Simulation summary

gaseous MoBr5 by PBE0-D3(BJ) => shortest Mo-Br distance (centre to ligand) 2.328 Å, longest Mo-Br distance (centre to ligand) 2.433 Å, intrinsic atomic orbital charge on the central Mo 0.98 e, Bader charge on the central Mo 1.75 e